Simulation summary

Compound & Symmetry & Method & Threshold energy for direct absorption of 1 per micrometer [eV] & Calculated onset energy in excess of the band gap E$_g$ [eV] & Threshold energy for direct absorption of 10 per micrometer [eV] & α$_{direct}$ at λ = 589 nm [per μm] & Maximum theoretical PV efficiency for a 0.5-micrometer-thick absorber (direct absorption only) [%] \\
\hline
C$_{13}$H$_{16}$N$_4$O$_2$ & P2$_1$2$_1$2 & r2SCAN+rVV10 shifted to the HSE06 gap & 4.96 & 0.01 & 5.62 & 0.00 & 0.0 \\
Tl$_{10}$Hg$_3$Cl$_{16}$ & I4/m & r2SCAN+rVV10 shifted to the HSE06 gap & 3.36 & 0.05 & 3.63 & 0.00 & 1.9 \\
RbSn$_2$Br$_5$ & I4/mcm & r2SCAN+rVV10 shifted to the HSE06 gap & 3.26 & 0.24 & 3.42 & 0.00 & 2.3 \\
SrBe6ON4 & C2/c & r2SCAN shifted to the HSE06 gap & 5.30 & 0.78 & 5.92 & 0.00 & 0.0 \\
Sr2P2O7 & Pnma & r2SCAN shifted to the HSE06 gap & 8.02 & 1.03 & 9.09 & 0.00 & 0.0 \\
RaTeO$_3$ & P2$_1$/m & r2SCAN shifted to the HSE06 gap & 4.18 & 0.11 & 4.87 & 0.00 & 0.0 \\
dolomite-type MgCd(CO$_3$)$_2$ & - & r2SCAN shifted to the HSE06 gap & 6.51 & 0.81 & 7.02 & 0.00 & 0.0 \\
Al2GeO4(OH)2 & C2/c & r2SCAN shifted to the HSE06 gap & 6.44 & 0.14 & 7.04 & 0.00 & 0.0 \\
NaInP$_2$S$_6$ & Fdd2 & r2SCAN+rVV10 shifted to the HSE06 gap & 3.67 & 0.34 & 4.32 & 0.00 & 0.7 \\
LaAlH6 & R-3m & r2SCAN shifted to the HSE06 gap & 4.04 & 0.68 & 4.41 & 0.00 & 0.0 \\
CsKCaI$_4$ & I4mm & r2SCAN+rVV10 shifted to the HSE06 gap & 5.04 & 0.40 & 5.42 & 0.00 & 0.0 \\
Cs$_2$PaOCl$_5$ & I4mm & r2SCAN shifted to the HSE06 gap with spin–orbit coupling & 5.23 & 0.25 & 5.73 & 0.00 & 0.0 \\
C8H6ClN3O & P-1 & r2SCAN+rVV10 shifted to the HSE06 gap & 4.37 & 0.09 & 4.42 & 0.00 & 0.0 \\
Cs2Cu2MnCl6 & C2/m & r2SCAN+U+rVV10 shifted to the HSE06 gap & 3.53 & 0.23 & 4.35 & 0.00 & 1.0 \\
Cs$_3$Na$_2$I$_5$ & Immm & r2SCAN+rVV10 shifted to the HSE06 gap & 4.86 & 0.12 & 5.48 & 0.00 & 0.0 \\
C$_8$H$_{11}$N$_7$O$_5$ & P-1 & r2SCAN+rVV10 shifted to the HSE06 gap & 3.45 & 0.02 & 4.25 & 0.00 & 1.4 \\
NaScZrO$_4$ & Pmc2$_1$ & r2SCAN shifted to the HSE06 gap & 5.71 & 0.24 & 6.32 & 0.00 & 0.0 \\
RbAg$_2$TaS$_4$ & Ama2 & r2SCAN+rVV10 shifted to the HSE06 gap & 3.24 & 0.20 & 3.48 & 0.00 & 2.6 \\
Sc$_2$MoO$_6$ & P4$_2$/mnm & r2SCAN shifted to the HSE06 gap & 3.49 & 0.40 & 3.66 & 0.00 & 1.6 \\
Pb2Cd3(SeO3)4I2 & P2/c & r2SCAN shifted to the HSE06 gap with spin–orbit coupling & 3.65 & 0.08 & 3.91 & 0.00 & 0.8 \\
K$_2$PbIn$_2$O$_6$ & C2/m & r2SCAN shifted to the HSE06 gap & 3.56 & 0.44 & 4.04 & 0.00 & 1.2 \\
Ba$_2$GeO$_4$ & Pna2$_1$ & r2SCAN shifted to the HSE06 gap & 5.98 & 0.14 & 6.72 & 0.00 & 0.0 \\
Rb$_2$BaPuO$_5$ & Immm & r2SCAN shifted to the HSE06 gap & 2.98 & 0.26 & 4.28 & 0.00 & 0.9 \\
LiZnPS$_4$ & I-4 & r2SCAN shifted to the HSE06 gap & 4.32 & 0.47 & 5.02 & 0.00 & 0.0 \\